Calculated properties

Formula	System	Theory	Remark	Activation energy for permeation, from the gas phase to the top of the easiest path through the glass [eV]	Activation energy for diffusion, from the most stable site to the top of the easiest path through the glass [eV]	ZPE-corrected minus uncorrected permeation barrier [eV]
Ga2O3 (amorphous)	one Kr atom, at one cell's bottleneck, in a ring of 6 Ga and 6 O atoms, centred 1.96 Å from the nearest atom of the undisturbed glass, closest contact Kr to O 2.52 Å	r2SCAN+rVV10	not checked against measurements; a learned potential made the glass; bonds of the glass change; the barrier is only a lower bound for its path; a lower path may be missing	4.70	3.49	0.02